anatase TiO2 co-doped with 1 Mg on Ti and 2 F on O sites per 16 formula units, lowest-energy configuration found, zero stress, space group C2, axes of the ideal anatase cell with a ≤ b; PBEsol on r2SCAN+rVV10 geometries (remark: not checked against measurements); a-axis Born effective charge averaged over the O atoms: -3.15 e; average Z*_bb(O): -3.15 e; Born effective charge along c averaged over all O ions: -2.70 e; a-axis Born effective charge averaged over the F atoms: -1.43 e; average Z*_bb(F): -1.43 e; Born effective charge along c averaged over all F ions: -1.65 e
surface reaction CH3CHCH2* → CH2CHCH2* + H* on the Si-terminated PtSi(011) surface (axes b < a < c); RPBE//rev-vdW-DF2 (remark: not checked against measurements); surface reaction energy ΔE, each adsorbate in its own cell: 0.14 eV